formula  case  functional  remark  TS energy vs. gas-phase reactant [eV]
reaction Ru(EtCp)(dmpd)* → Ru(dmpd)* + (EtCp)* on Ru(0001) precovered with 1.3 dmpd per nm²  1.59 nm² cell, dmpd: 2,4-dimethylpentadienyl  RPBE//rev-vdW-DF2  the path may rise further; a lower path may have been missed; only an estimate, as no saddle converged  3.99